Computed values

Sm2MnFeO6 (space group P21/c) by DFT-r2SCAN -> spin polarisation of the current along its most favourable direction 0.0 %, maximum altermagnetic spin splitting 0.00 eV, average altermagnetic (AM) splitting of opposite-spin bands 0.000 eV, E(lowest non-altermagnetic order) − E(lowest altermagnetic order) -15.9 meV per magnetic atom
CsVCl<sub>3</sub> (cesium vanadium chloride) (space group P6<sub>3</sub>/mmc, hexagonal) by r2SCAN+rVV10 -> spin polarisation of the current along its most favourable direction 0.0 %, maximum altermagnetic spin splitting 0.00 eV, average altermagnetic (AM) splitting of opposite-spin bands 0.000 eV, E(lowest non-altermagnetic order) − E(lowest altermagnetic order) -0.4 meV per magnetic atom
Mn<sub>2</sub>FeCl<sub>6</sub> (manganese iron chloride) (space group P-31m, trigonal) by r2SCAN+U -> spin polarisation of the current along its most favourable direction 0.0 %, maximum altermagnetic spin splitting 0.00 eV, average altermagnetic (AM) splitting of opposite-spin bands 0.000 eV
FeTaO<sub>4</sub> (iron tantalum oxide) (space group P2/c, monoclinic) by r2SCAN+rVV10 -> spin polarisation of the current along its most favourable direction 0.0 %, maximum altermagnetic spin splitting 0.00 eV, average altermagnetic (AM) splitting of opposite-spin bands 0.000 eV
gamma-Fe<sub>2</sub>SiO<sub>4</sub> (space group Fd-3m, cubic) by r2SCAN+U -> spin polarisation of the current along its most favourable direction 0.0 %, maximum altermagnetic spin splitting 0.00 eV, average altermagnetic (AM) splitting of opposite-spin bands 0.000 eV
double perovskite RuCoLa<sub>2</sub>O<sub>6</sub> by DFT-r2SCAN -> spin polarisation of the current along its most favourable direction 0.0 %, maximum altermagnetic spin splitting 0.00 eV, average altermagnetic (AM) splitting of opposite-spin bands 0.000 eV, E(lowest non-altermagnetic order) − E(lowest altermagnetic order) -5.6 meV per magnetic atom
Cs<sub>2</sub>MgVCl<sub>6</sub> (cesium magnesium vanadium chloride) (space group P-3m1, trigonal) by r2SCAN+U -> spin polarisation of the current along its most favourable direction 0.0 %, maximum altermagnetic spin splitting 0.00 eV, average altermagnetic (AM) splitting of opposite-spin bands 0.000 eV
double perovskite OsLa<sub>2</sub>LiO<sub>6</sub> by DFT-r2SCAN -> spin polarisation of the current along its most favourable direction 0.0 %, maximum altermagnetic spin splitting 0.00 eV, average altermagnetic (AM) splitting of opposite-spin bands 0.000 eV, E(lowest non-altermagnetic order) − E(lowest altermagnetic order) -2.3 meV per magnetic atom
VCl<sub>2</sub> (vanadium chloride) (space group Fd-3m, cubic) by r2SCAN+U -> spin polarisation of the current along its most favourable direction 0.0 %, maximum altermagnetic spin splitting 0.00 eV, average altermagnetic (AM) splitting of opposite-spin bands 0.000 eV, E(lowest non-altermagnetic order) − E(lowest altermagnetic order) -0.6 meV per magnetic atom
Cr<sub>2</sub>ReO<sub>6</sub> (chromium rhenium oxide) (space group P4<sub>2</sub>/mnm, tetragonal) by r2SCAN+rVV10 -> spin polarisation of the current along its most favourable direction 0.0 %, maximum altermagnetic spin splitting 0.00 eV, average altermagnetic (AM) splitting of opposite-spin bands 0.000 eV, E(lowest non-altermagnetic order) − E(lowest altermagnetic order) -13.2 meV per magnetic atom
CaFeO<sub>2</sub> (calcium iron oxide) (space group P-42<sub>1</sub>m, tetragonal) by r2SCAN+U -> spin polarisation of the current along its most favourable direction 0.0 %, maximum altermagnetic spin splitting 0.00 eV, average altermagnetic (AM) splitting of opposite-spin bands 0.000 eV, E(lowest non-altermagnetic order) − E(lowest altermagnetic order) -14.2 meV per magnetic atom
MgV<sub>2</sub>O<sub>4</sub> (magnesium vanadium oxide) (space group I4<sub>1</sub>/a, tetragonal) by r2SCAN+U -> spin polarisation of the current along its most favourable direction 0.0 %, maximum altermagnetic spin splitting 0.00 eV, average altermagnetic (AM) splitting of opposite-spin bands 0.000 eV, E(lowest non-altermagnetic order) − E(lowest altermagnetic order) -2.7 meV per magnetic atom
Rb<sub>2</sub>CoO<sub>3</sub> (rubidium cobalt oxide) (space group Cmcm, orthorhombic) by DFT-r2SCAN -> spin polarisation of the current along its most favourable direction 0.0 %, maximum altermagnetic spin splitting 0.00 eV, average altermagnetic (AM) splitting of opposite-spin bands 0.000 eV
NiAs-type FeN (space group P6<sub>3</sub>/mmc, hexagonal) by DFT-r2SCAN -> spin polarisation of the current along its most favourable direction 0.0 %, maximum altermagnetic spin splitting 1.11 eV, average altermagnetic (AM) splitting of opposite-spin bands 0.224 eV, E(lowest non-altermagnetic order) − E(lowest altermagnetic order) 18.1 meV per magnetic atom
YCrS<sub>3</sub> (yttrium chromium sulfide) (space group Pnma, orthorhombic) by DFT-r2SCAN -> spin polarisation of the current along its most favourable direction 0.0 %, maximum altermagnetic spin splitting 0.00 eV, average altermagnetic (AM) splitting of opposite-spin bands 0.000 eV, E(lowest non-altermagnetic order) − E(lowest altermagnetic order) -1.6 meV per magnetic atom
trirutile CoSb<sub>2</sub>O<sub>6</sub> by r2SCAN+U -> spin polarisation of the current along its most favourable direction 0.0 %, maximum altermagnetic spin splitting 0.00 eV, average altermagnetic (AM) splitting of opposite-spin bands 0.000 eV, E(lowest non-altermagnetic order) − E(lowest altermagnetic order) -5.3 meV per magnetic atom